First-principles data

When a neutral V_O center in rutile-type iridium(IV) oxide (24 atoms/cell) is calculated with DFT-PBEsol, the density of states within about 0.4 eV of the Fermi energy is 0.469 states/eV per atom.